First-principles data

Q: What does PBE+U give for Li$_{2}$ZnCrF$_{7}$ (lithium zinc chromium fluoride) (Ima2, No. 46)?
A: The a is 10.67 Å, the lattice parameter b is 6.804 Å and the c-axis lattice parameter is 7.631 Å.

Task: estimate the SevenNet-0 (machine-learned potential) result for PtNiAgCu5 (Pmm2) (remark: without LO-TO splitting).
Answer: ω$_{max}$(Γ) 235 cm-1

Task: estimate the PET-OMAD-S (machine-learned potential) result for wurtzite CdSe (P6$_{3}$mc, No. 186).
Answer: lowest optical phonon frequency at Γ (imaginary shown as negative) 31.75 cm-1

Task: estimate the DFT (r2SCAN) result for gamma-Si$_{3}$N$_{4}$ (Fd-3m, No. 227).
Answer: relative permittivity ε$_{r}$ (electronic contribution, averaged over directions) 4.912
In experiments on Si3N4 (amorphous), the electronic permittivity is 3.8.

Q: What does MACE-MPA-0 (machine-learned potential) give for SnGeHfZrO6 (R3m)?
A: The volume is 15.0 Å³ per atom.

Q: What does HSE06@PBE give for SrAu$_{2}$O$_{4}$ (strontium gold oxide) (I4$_{1}$/a, No. 88)?
A: The calculated lowest direct band-gap energy E$_{dir}$ is 3.243 eV.

Q: What does vdW-DF-C09 give for Sc2AgSiN4 (P-6m2) (in the unit cell of Sc2AgGeN4) (remark: doubtful)?
A: The density of electronic states g(E) within roughly 0.2 eV on either side of the Fermi level is 0.173 states/eV per atom.

Q: What does PET-OMat-S+D3(BJ) (machine-learned potential) give for MgCdCl4 (P2/m)?
A: The VRH shear modulus G is 10.13 GPa, the polycrystalline Young's modulus (Hill) is 26.23 GPa and the polycrystalline Poisson's ratio ν (Hill average) is 0.294.